DFT results

rhombohedral Sc4Zn3Al (R-3m, no. 166), neutral scandium vacancy (V_Sc) (14-fold site), 32-atom cell, from the pure elements
functional: vdW-DF3-opt1
remark: doubtful: it includes the strain energy of another functional's geometry
energy of formation: 2.35 eV

orthorhombic AgCuIn4 (Cccm, no. 66), neutral copper self-interstitial (Cu_i), 36-atom cell, from the pure elements
functional: r²SCAN+SOC
remark: doubtful: it includes the strain energy of another functional's geometry
energy of formation: 0.68 eV

tetragonal Ba2Mg4Sn3Sb (P-4m2, no. 115), neutral interstitial argon atom (Ar_i), 30-atom cell, from the pure elements
functional: r²SCAN+SOC
remark: doubtful: it includes the strain energy of another functional's geometry
energy of formation: 3.79 eV

trigonal SrSnP2O8 (P-3, no. 147), neutral interstitial copper atom (Cu_i), 36-atom cell, from the pure elements
functional: optB86b-vdW
remark: doubtful: it includes the strain energy of another functional's geometry
energy of formation: 2.96 eV

rhombohedral SrPtCuZn (R3m, no. 160), neutral strontium self-interstitial (Sr_i), 32-atom cell, from the pure elements
functional: SevenNet-l3i5 (machine-learned potential)
energy of formation: 0.95 eV

hexagonal Y7Rh3 (P6_3mc, no. 186), neutral interstitial oxygen atom (O_i), 40-atom cell, Y-rich
functional: rMS-RPBEl
remark: doubtful: it includes the strain energy of another functional's geometry
energy of formation: -4.89 eV

triclinic CaAl3Ge (P1, no. 1), neutral aluminum vacancy (V_Al) (site 1 of 3), 25-atom cell, from the pure elements
functional: PBEsol
energy of formation: 0.08 eV

monoclinic BaZnIn (C2/m, no. 12), neutral indium self-interstitial (In_i), 24-atom cell, from the pure elements
functional: optB88-vdW
remark: doubtful: it includes the strain energy of another functional's geometry
energy of formation: 0.44 eV

monoclinic Sr3Ag2Ga7 (C2/m, no. 12), neutral antisite silver on the gallium sublattice (Ag_Ga) (site 1 of 3), 36-atom cell, from the pure elements
functional: r²SCAN
energy of formation: 0.41 eV

triclinic InGaTe3 (P1, no. 1), neutral indium vacancy (V_In), 30-atom cell, from the pure elements
functional: HSE06
remark: doubtful: it includes the strain energy of another functional's geometry
energy of formation: 2.11 eV

Ta5Nb3C2N2 (P3m1), neutral Ta vacancy (site 3 of 5), 48-atom cell, from the pure elements
functional: r²SCAN
energy of formation: 2.81 eV

hexagonal Zr2MoB6 (P6/mmm, no. 191), neutral boron vacancy (V_B), 27-atom cell, from the pure elements
functional: optB86b-vdW
remark: doubtful: it includes the strain energy of another functional's geometry
energy of formation: 1.79 eV

trigonal Hf5ZrC4N2 (P3m1, no. 156), neutral antisite carbon on the nitrogen sublattice (C_N) (site 1 of 2), 48-atom cell, from the pure elements
functional: optB88-vdW
remark: doubtful: it includes the strain energy of another functional's geometry
energy of formation: 2.02 eV

AgCu2 (Fd-3m), neutral Cu-on-Ag antisite, 48-atom cell, Cu-rich
functional: r²SCAN
energy of formation: 0.61 eV

WTi8CrC10 (C2/m), neutral Ti vacancy (site 2 of 4), 40-atom cell, from the pure elements
functional: r²SCAN
energy of formation: 9.12 eV

LiZrPtGa (F-43m), neutral Zr vacancy, 32-atom cell, from the pure elements
functional: r²SCAN
energy of formation: 1.98 eV

monoclinic Zr2Ti3NbN6 (Pm, no. 6), neutral antisite zirconium on the titanium sublattice (Zr_Ti) (site 1 of 3), 24-atom cell, from the pure elements
functional: PBEsol
energy of formation: 0.11 eV

Ti2SiN (P63/mmc), neutral Ti vacancy, 32-atom cell, from the pure elements
functional: r²SCAN
energy of formation: 3.10 eV

orthorhombic Co5Pt6Ni (Immm, no. 71), neutral antisite nickel on the cobalt sublattice (Ni_Co) (site 2 of 3), 36-atom cell, from the pure elements
functional: r²SCAN
energy of formation: -0.11 eV

hcp Ba (P6_3/mmc, no. 194), neutral interstitial helium atom (He_i), 36-atom cell, from the pure elements
functional: vdW-DF3-opt1
remark: doubtful: it includes the strain energy of another functional's geometry
energy of formation: 0.65 eV

Co4SnSb12 (Im-3), neutral Sb-on-Co antisite, 34-atom cell, from the pure elements
functional: PET-OMat-S (machine-learned potential)
energy of formation: 2.78 eV

rhombohedral Mg2Zn5S7 (R3m, no. 160), neutral zinc vacancy (V_Zn) (site 1 of 5), 42-atom cell, from the pure elements
functional: PBEsol
remark: doubtful
energy of formation: 4.45 eV

tetragonal Ba2Rh (P4_2/mnm, no. 136), neutral interstitial oxygen atom (O_i), 24-atom cell, Ba-rich
functional: HSE06
remark: doubtful: it includes the strain energy of another functional's geometry
energy of formation: -4.32 eV

orthorhombic Au7AgIn6Sn2 (Pmm2, no. 25), neutral indium self-interstitial (In_i), 32-atom cell, from the pure elements
functional: r²SCAN
energy of formation: 1.31 eV